OH-terminated m-ZrO<sub>2</sub>(-111) (4.5 bridging OH nm⁻²), Zr atom (in C7H10NZr; bonded to N and 6 C, and to 2 O of the surface) of the adsorbed product of the step O-Zr(C5H5)(NMe2)2* → O-Zr(C5H5)(NMeCH2)* + HNMe2 (earlier: ZrCp(NMe2)3 binds at O-H and loses NMe2 as HNMe2), coverage 0.75 per nm² | PBEsol ΔSCF on r2SCAN+rVV10 geometries (remark: not checked against measurements; the product may have lower forms; less sure for a transition metal in a compound) | Zr 3d5/2 core-level shift (CLS) vs. gas-phase CpZr(NMe2)3 Zr bonded to 3 N and 5 C -0.47 eV